Simulation summary

| formula | space group | system | experimental value | functional | result |
|---|---|---|---|---|---|
| Rb2Li2SnO4 | P-1 | - | - | DD-r2SCANH with spin-orbit coupling | computed E_g 6.13 eV |
| lithium tetrafluoroborate | Cmcm | start: r²SCAN | - | G0W0 from r2SCAN | minimum direct gap from r²SCAN-based G₀W₀ 14.64 eV; r2SCAN-based G0W0 direct–fundamental gap difference 0.08 eV |
| CdCu2GeTe4 | I-42m | - | density = 6.12 g/cm³ (stannite, 300 K, X-ray) | r2SCAN+rVV10 | volumetric mass density 6.06 g/cm^3; E_compound − E_competing phases 11 meV per atom; cohesive energy E_c 3.16 eV/atom |
| Co2O2(OH)2·H2O | P1 | - | - | r2SCAN+rVV10 | net magnetization 0.00 μ_B/atom |
| Al3InO6 | R32 | - | - | r2SCAN | volumetric mass density 5.11 g/cm^3; E_compound − E_competing phases 66 meV per atom; cohesive energy E_c 5.90 eV/atom |
| AlSiS3 | C2/m | - | - | r2SCANh | net magnetization 0.00 μ_B/atom |
| RhNaS2 | P-3m1 | - | - | r2SCAN+rVV10 | net magnetization 0.00 μ_B/atom |
| CuMn2Ge2O10H4 | P21/c | - | - | PBE0 | maximum on-site magnetic moment 3.29 μ_B; net magnetization 0.00 T; energy of the lowest non-ferromagnetic order relative to the ferromagnetic state -9 meV per magnetic atom |